Computed values

interstitial hydrogen in amorphous InGaZnO4 quenched at 3 K/ps, 168-atom cell, configuration 1; HSE06 (relaxed in HSE06) + transition-state theory with r²SCAN prefactors (remark: a learned potential made the glass; the activation energy is too high, to judge by measurements; corrected for the glass's own relaxation); log D (base 10, D in cm²/s) for the +1 charge state at 100 °C -19.1; log D (base 10, D in cm²/s) for the +1 charge state at 200 °C -15.2; log D (base 10, D in cm²/s) for the +1 charge state at 300 °C -12.6; log D (base 10, D in cm²/s) for the +1 charge state at 400 °C -10.8
V_O in a-In-Ga-Zn-O (In:Ga:Zn = 2:3:1), 174-atom cell, configuration 4; HSE06 + transition-state theory with r²SCAN prefactors (remark: a learned potential made the glass; not checked against measurements; corrected for the glass's own relaxation); log D (base 10, D in cm²/s) for the +2 charge state at 100 °C -17.1; log D (base 10, D in cm²/s) for the +2 charge state at 200 °C -13.7; log D (base 10, D in cm²/s) for the +2 charge state at 300 °C -11.4; log D (base 10, D in cm²/s) for the +2 charge state at 400 °C -9.8
amorphous indium gallium oxide (In:Ga = 3:1 in atomic ratio) with interstitial hydrogen, sample-averaged value; HSE06 (relaxed in HSE06) + transition-state theory with r²SCAN prefactors (remark: a learned potential made the glass; the activation energy is too high, to judge by measurements); log₁₀ D_eff (cm² s⁻¹) at 100 °C, accounting for trapping in charge state -1, with the Fermi level at the conduction-band minimum -18.0; log₁₀ D_eff (cm² s⁻¹) at 200 °C, accounting for trapping in charge state -1, with the Fermi level at the conduction-band minimum -14.5; log₁₀ D_eff (cm² s⁻¹) at 300 °C, accounting for trapping in charge state -1, with the Fermi level at the conduction-band minimum -12.3; log₁₀ D_eff (cm² s⁻¹) at 400 °C, accounting for trapping in charge state -1, with the Fermi level at the conduction-band minimum -10.7
vacant O site in amorphous In–Ga oxide (In:Ga = 1:5), 180-atom cell, configuration 7; HSE06 + transition-state theory with r²SCAN prefactors (remark: a learned potential made the glass; not checked against measurements); log D (base 10, D in cm²/s) for the +2 charge state at 100 °C -19.7; log D (base 10, D in cm²/s) for the +2 charge state at 200 °C -16.2; log D (base 10, D in cm²/s) for the +2 charge state at 300 °C -13.9; log D (base 10, D in cm²/s) for the +2 charge state at 400 °C -12.3
interstitial H in a non-crystalline In-Ga-Zn mixed oxide (In:Ga:Zn = 1:2:1 by moles of metal), 171-atom cell, configuration 6; HISS + transition-state theory with r²SCAN prefactors (remark: a learned potential made the glass; the activation energy is too high, to judge by measurements); log₁₀ D_eff (cm² s⁻¹) at 300 °C, accounting for trapping in charge state -1, with the Fermi level at the conduction-band minimum -13.1; log₁₀ D_eff (cm² s⁻¹) at 400 °C, accounting for trapping in charge state -1, with the Fermi level at the conduction-band minimum -11.4
vacant O site in amorphous Ga–Zn oxide (Ga:Zn = 1:1), 162-atom cell, configuration 8; HISS + transition-state theory with r²SCAN prefactors (remark: a learned potential made the glass; not checked against measurements); log D (base 10, D in cm²/s) for the +2 charge state at 100 °C -33.8; log D (base 10, D in cm²/s) for the +2 charge state at 200 °C -26.5; log D (base 10, D in cm²/s) for the +2 charge state at 300 °C -21.9; log D (base 10, D in cm²/s) for the +2 charge state at 400 °C -18.6
an O vacancy in amorphous Ga-Zn oxide (Ga:Zn = 1:2), 156-atom sample no. 2; HISS + transition-state theory with r²SCAN prefactors (remark: a learned potential made the glass; not checked against measurements; corrected for the glass's own relaxation); log D (base 10, D in cm²/s) for the +2 charge state at 100 °C -28.6; log D (base 10, D in cm²/s) for the +2 charge state at 200 °C -23.2; log D (base 10, D in cm²/s) for the +2 charge state at 300 °C -19.7; log D (base 10, D in cm²/s) for the +2 charge state at 400 °C -17.2
vacant O site in amorphous Ga–Zn oxide (Ga:Zn = 2:1), 168-atom cell, configuration 4; HSE06 (relaxed in HSE06) + transition-state theory with r²SCAN prefactors (remark: a learned potential made the glass; not checked against measurements); log D (base 10, D in cm²/s) for the +2 charge state at 100 °C -20.2; log D (base 10, D in cm²/s) for the +2 charge state at 200 °C -16.1; log D (base 10, D in cm²/s) for the +2 charge state at 300 °C -13.5; log D (base 10, D in cm²/s) for the +2 charge state at 400 °C -11.7